Calculations on an interstitial hydrogen atom in rhombohedral Cs2GeTe3O12 [R-3m] with a hydrogen-like model (on r2SCAN's band mass) (remark: a hydrogen-like estimate) yield a DD-RSH-CAM depth of the defect's deepest level from the nearer band edge of 0.03 eV and an EC − ED of interstitial hydrogen (DD-RSH-CAM) of 0.03 eV.